Calculated properties

Crystal & Case & Method & Remark & Shortest Ru–Ru bond length [Å] & Largest bond length d(Ru–Ru) [Å] & Ru–Si bond length to the adsorbate [Å] \\
\hline
bare Ru(0001) & surface Ru atom (bonded to 9 Ru, and to Si of the adsorbate; level with the adsorbate-free surface's top heavy atom) beside reacted SiMe2Cl2 (split into C2H6ClSi (on Ru) and Cl (on Ru)), coverage 0.99 per nm² & r2SCAN+rVV10 & other products may be lower & 2.59 & 2.73 & 2.34 \\